Computed values

Crystal & Space group & lab value & Functional & Bulk modulus [GPa] \\
\hline
Mg2SrZn2 & No. 12 & - & DFT (PBEsol) & 36 \\
FOSr & No. 12 & - & SevenNet-0 (machine-learned potential) & 62 \\
Pt6SbY & No. 123 & - & DFT (PBEsol) & 207 \\
F3Na3O3W & No. 146 & - & r2SCAN meta-GGA & 52 \\
CGe4Sn & No. 156 & - & PET-MAD-S 1.6 (machine-learned potential) & 69 \\
hcp Mg & No. 194 & bulk modulus = 35.4 GPa (hcp, polycrystal) & PET-OMAD-S (machine-learned potential) & 35 \\
GeO8Zr3 & No. 215 & - & rigid-ion Morse (force field) & 256 \\
CuAgIn4 & P4/mmm & - & DFT (PBEsol) & 65 \\
Ba2CoO3 & No. 71 & - & DFT (PBEsol) & 90 \\
ordered Sc0.2In0.6Al0.2N & No. 160 & - & SevenNet-l3i5 (machine-learned potential) & 136 \\
Ge3Pb & No. 115 & - & PET-OMat-S (machine-learned potential) & 46 \\
Br2CaClK & No. 63 & - & HSE06 hybrid DFT & 20 \\